Q: What does r²SCAN+D4 give for Ac2Ga2Te [R-3m, No. 166] (remark: without scattering by electrons; metallic, and in good metals electrons carry most of the heat; the lattice part leaves out scattering by electrons, so may be too high)?
A: The lattice thermal conductivity along the a axis at room temperature from the Boltzmann transport equation with r2SCAN is 6.03 W/m-K, the κL along b at room temperature (r2SCAN, phonon BTE) is 6.03 W/m-K, the lattice thermal conductivity along the c axis at room temperature (BTE, r2SCAN) is 5.87 W/m-K, the isotropic average of the lattice thermal conductivity tensor at room temperature without isotopic disorder (phonon Boltzmann equation, r2SCAN meta-GGA) is 6.03 W/m-K and the largest principal value of the r2SCAN BTE lattice thermal conductivity tensor at room temperature is 6.03 W/m-K.

Q: What does r²SCAN+rVV10 give for SiS2 (silicon disulfide) [P21/c, No. 14]?
A: The lattice thermal conductivity along the a axis at room temperature from the Boltzmann transport equation with r2SCAN is 0.90 W/m-K, the κL along b at room temperature (r2SCAN, phonon BTE) is 2.51 W/m-K, the lattice thermal conductivity along the c axis at room temperature (BTE, r2SCAN) is 2.93 W/m-K, the thermal-conductivity-weighted median phonon mean free path at room temperature from r2SCAN BTE calculations is 11.2 nm, the isotropic average of the lattice thermal conductivity tensor at room temperature without isotopic disorder (phonon Boltzmann equation, r2SCAN meta-GGA) is 2.14 W/m-K and the fractional four-phonon contribution to the inverse lifetime of heat-carrying phonons at room temperature from Boltzmann transport theory at the r2SCAN level is 15.3 %.